Randomly distributed N interstitials in cobalt monosilicide (CoSi) (space group P213, No. 198) (6.2 for every 100 atomic sites of the perfect crystal) was studied in DFT-PBEsol, where its shortest distance from N to the nearest N equals 2.74 Å, its shortest distance from N to the nearest Co equals 1.81 Å, its shortest distance from N to the nearest Si equals 1.70 Å, its shortest distance from Co to the nearest Co equals 2.45 Å, its shortest distance from Co to the nearest Si equals 2.13 Å and its shortest distance from Si to the nearest Si equals 2.43 Å.
Randomly distributed N interstitials in copper dialuminide (CuAl2) (space group I4/mcm, No. 140) (6.2 for every 100 atomic sites of the perfect crystal) was studied in DFT-PBEsol, where its shortest distance from N to the nearest N equals 4.29 Å, its shortest distance from N to the nearest Cu equals 3.01 Å, its shortest distance from N to the nearest Al equals 1.86 Å, its shortest distance from Cu to the nearest Cu equals 2.34 Å, its shortest distance from Cu to the nearest Al equals 2.46 Å and its shortest distance from Al to the nearest Al equals 2.62 Å.
Within DFT-PBEsol, randomly distributed N interstitials in aluminium (Al) (space group Fm-3m, No. 225) (2.9 for every 100 atomic sites of the perfect crystal) is found to have a shortest distance from N to the nearest N of 2.89 Å, a shortest distance from N to the nearest Al of 1.86 Å and a shortest distance from Al to the nearest Al of 2.70 Å.
Randomly distributed N interstitials in molybdenum (Mo) (space group Im-3m, No. 229) (12.0 for every 100 atomic sites of the perfect crystal) was studied in DFT-PBEsol, where its shortest distance from N to the nearest N equals 2.63 Å, its shortest distance from N to the nearest Mo equals 1.90 Å and its shortest distance from Mo to the nearest Mo equals 2.46 Å.
Randomly placed interstitial N atoms in TiSi2 (space group Fddd) (2.9 per 100 lattice sites) was studied in DFT-PBEsol, where its shortest distance from N to the nearest N equals 2.69 Å, its shortest distance from N to the nearest Ti equals 1.88 Å, its shortest distance from N to the nearest Si equals 1.72 Å, its shortest distance from Ti to the nearest Ti equals 3.04 Å, its shortest distance from Ti to the nearest Si equals 2.44 Å and its shortest distance from Si to the nearest Si equals 2.35 Å.